## LiAuCl2 in R-3m, gap: HSE06, wavelength: 589, thickness: 500
HSE06 (with PBE's spin-orbit coupling added) results
computed band gap indirectness with SOC (E_dir − Eg): 0.58 eV